First-principles data

## diamond cubic Si (Fd-3m), defect pair of substitutional B and substitutional N (B_Si–N_Si), charge -1, spin 1/2, about C3v symmetry, nucleus: Si with 4 Si at 2.35 to 2.36 Å, 8.13 Å from the atom with the most spin, mean of 3 alike
PBEsol on HSE06 geometries results
remark: sensitive to the k-mesh
spin-up minus spin-down electron count in the atom's Voronoi cell: 0.005 electrons

## 4H-SiC (P63mc), B on C's site next to interstitial C, 4H polytype, charge 0, spin 1/2, on the quasi-cubic site of C, about Cs symmetry, nucleus: C with 4 Si at 1.85 to 1.89 Å, 2.8 Å from the atom with the most spin, mean of 2 alike
r2SCAN on HSE06 geometries results
remark: this charge is never the stable one
spin-up minus spin-down electron count in the atom's Voronoi cell: 0.019 electrons